BiAsS₃ [No. 26] / r²SCAN+rVV10 / volume: 24 A^3/atom
NaSbO(O2) [C2/m] / a fit to the RPA's screening (on r²SCAN's bands) / screening parameter μ: 1.23 Å⁻¹
Y2O3 [I-42d] / r²SCAN / magnetic moment: 0.0 μB/atom
ZnWO3 [Fddd] / r²SCAN+U / modulus of elasticity in shear: 63 GPa / elastic modulus: 170 GPa